Calculated properties

Q: What does DFT (PBEsol) give for zirconium-doped Pca2_1 HfO2 (25% of cation sites) with the dopants filling neighbouring cation planes perpendicular to the polar c axis successively (stress-free, Hf24Zr8O64 cell, single domain, axis 1 the long one and 3 along the polarization as counted from fluorite) (remark: not checked against measurements)?
A: The elastic stiffness coefficient c11 (Voigt notation) is 388 GPa, the elastic stiffness coefficient c22 (Voigt notation) is 395 GPa, the elastic stiffness coefficient c33 (Voigt notation) is 384 GPa, the elastic stiffness coefficient c23 (Voigt notation) is 130 GPa, the elastic stiffness coefficient c13 (Voigt notation) is 118 GPa and the elastic stiffness coefficient c12 (Voigt notation) is 153 GPa.